Relaxed structures from a DFT study of one impact of a neutral 25 eV Kr atom on a rearranged form of amorphous SiO2 with F; incident along the normal, on a line that passes 0.56 Å from F 1.4 Å below the top and 0.92 Å from Si 2.3 Å below the top

They can include metastable forms, forms that only their symmetry keeps from distorting, and reference structures, such as a clean host or a free molecule. Many lattices were held, and may come from another functional. Learned potentials proposed many of the starting structures, and made any amorphous part.

A slab after an impact (12 F, 12 H, 108 O and 58 Si atoms), relaxed in r2SCAN with the first 38 atoms held:
190
Lattice="11.8639 12.0409 0 -12.2324 12.0409 0 0 0 24.7" pbc="T T F"
H -5.553 8.504 2
H 6.495 8.504 2
H 1.397 2.37 2.221
H -0.609 11.547 2.235
H 1.212 14.411 2.221
H -6.341 16.294 2.189
H 5.707 16.294 2.189
H -0.793 23.588 2.235
O 0.269 11.59 2.618
O 0.085 23.631 2.618
O 0.771 2.226 2.933
O 0.587 14.267 2.933
O -4.071 15.686 3.092
O 7.977 15.686 3.092
H -1.415 4.226 3.212
H -1.599 16.267 3.212
Si -5.477 8.685 3.449
Si 6.571 8.685 3.449
Si -5.627 15.999 3.436
Si 6.421 15.999 3.436
O -4.856 10.182 3.744
O 7.192 10.182 3.744
Si -11.461 12.805 3.654
Si 0.587 12.805 3.654
H 2.94 4.14 3.884
H 2.756 16.181 3.884
Si -2.604 3.98 4.027
Si -2.789 16.021 4.027
O -4.499 7.546 4.092
O -6.972 8.57 4.086
O 5.076 8.57 4.086
O -6.291 14.709 4.147
O 5.757 14.709 4.147
O -4.683 19.587 4.092
O -9.996 12.446 4.21
O 2.052 12.446 4.21
O -5.744 17.223 4.481
O 6.304 17.223 4.481
O -1.974 2.388 4.15
O -2.845 5.664 4.334
O 8.958 12.019 4.472
O -3.087 12.034 4.651
Si -4.273 6.135 4.82
O -0.542 12.884 4.812
O -3.133 17.422 4.801
O -0.284 0.627 4.891
O -2.536 14.663 4.893
Si -4.138 10.855 5.047
Si 7.938 10.906 5.005
Si 10.021 13.143 5.023
Si -4.549 18.222 4.965
O -8.248 10.731 5.13
O 3.922 10.774 5.087
Si 2.725 4.274 5.281
Si -7.817 9.203 5.338
Si -2.063 13.159 5.256
Si 2.569 16.304 5.282
Si 4.293 9.234 5.357
Si 3.089 12.122 5.43
O 2.395 5.835 5.524
Si -9.04 12.112 5.458
O 2.208 17.857 5.512
F -3.223 3.738 5.579
O 2.902 8.434 5.632
Si -7.081 14.633 5.59
Si 5.028 14.67 5.607
O 2.673 20.429 5.649
O -7.89 13.241 5.656
O 4.187 13.284 5.676
O 1.554 3.359 5.946
O -3.269 9.755 5.949
O 8.856 9.88 5.895
O 1.381 15.389 5.925
O -8.078 15.869 5.901
O 3.984 15.876 5.919
O 6.758 11.463 6.017
O -5.292 11.424 6.065
O -4.378 6.339 6.453
Si 2.721 7.071 6.484
O -4.722 18.48 6.537
Si 2.454 19.075 6.512
O 9.711 13.295 6.634
O -6.869 9.023 6.684
O 5.214 9.025 6.711
O 2.235 11.918 6.807
O -9.919 12.008 6.827
O -6.052 14.767 6.83
O 6.08 14.882 6.818
O -2.075 13.096 6.89
O -0.761 3.379 7.258
O 4.098 6.762 7.317
O -0.873 15.417 7.28
Si 0.841 3.352 7.404
Si 0.744 15.367 7.416
O 3.838 18.801 7.366
O 1.463 7.284 7.496
Si -3.003 9.733 7.542
Si 9.047 9.756 7.497
O -3.527 15.277 7.464
O 1.169 19.207 7.497
Si 6.746 11.559 7.643
Si -1.999 2.444 7.714
Si -5.298 11.556 7.689
Si -2.117 14.504 7.735
Si -4.286 6.867 7.912
Si 5.037 7.948 7.934
Si -7.101 7.975 7.907
Si -4.915 14.572 7.923
O -3.249 20.234 7.88
O -2.992 8.09 8.035
O -1.583 10.273 8.042
Si 7.056 14.58 8.043
O 8.492 15.309 7.982
Si -4.338 19.051 7.99
O -1.775 22.408 7.996
O -4.636 12.973 8.071
O 7.34 12.986 8.084
O 1.349 2.055 8.219
O 1.228 4.717 8.218
O 7.77 10.451 8.238
Si 1.805 12.521 8.246
O 1.237 14.034 8.176
O -4.277 10.406 8.278
O 5.28 11.415 8.338
Si -10.335 12.574 8.289
O 1.196 16.67 8.266
O -6.755 11.451 8.383
Si 0.826 6.238 8.548
O -0.805 6.453 8.488
O -5.644 7.481 8.454
O 6.45 7.476 8.569
Si 0.701 18.168 8.66
O 0.578 11.619 8.827
O -0.913 18.197 8.799
O -3.444 6.033 9.03
O -11.479 11.617 8.953
O -3.602 17.999 8.985
O -7.867 8.638 9.146
O -1.619 1.866 9.19
Si -2.137 6.992 9.155
O 4.188 8.569 9.159
O 3.082 12.517 9.244
O -8.989 12.656 9.211
Si -0.751 10.883 9.322
O -2.026 14.205 9.314
Si -0.973 22.85 9.339
O -5.302 15.039 9.431
O 6.408 14.937 9.5
Si 4.487 11.848 9.701
Si -7.6 11.989 9.689
Si -2.194 18.115 9.786
O 1.343 6.592 10.023
O 1.438 18.605 10.03
O -0.588 21.492 10.146
O -1.778 11.77 10.194
O -0.305 9.636 10.268
O 10.263 11.62 10.338
O -6.653 13.022 10.501
Si 9.707 13.133 10.498
Si -2.378 13.233 10.542
O -1.94 7.644 10.593
O 5.435 12.79 10.602
F -2.098 16.774 10.619
Si 4.116 9.026 10.697
Si -7.911 9.149 10.673
O 4.104 10.626 10.693
O -7.987 10.759 10.673
Si 6.614 13.887 10.731
Si -5.367 13.992 10.68
O -3.968 13.171 10.826
O 8.103 13.222 10.758
O -2.138 19.383 10.79
Si -1.112 20.521 11.327
O 2.797 8.387 11.377
Si -0.895 8.634 11.388
F -6.571 8.726 11.395
O 2.695 20.511 11.408
Si 1.692 7.225 11.457
Si 1.621 19.301 11.472
F 5.355 8.562 11.551
F -1.458 1.729 11.765
F -1.637 13.767 11.822
F -5.553 14.798 12.013
O 0.196 19.845 12.003
O 0.321 7.841 12.076
F 6.386 14.638 12.097
F 2.192 6.053 12.379
F -1.898 21.355 12.402
F -1.723 9.339 12.517
F 2.15 18.216 12.487
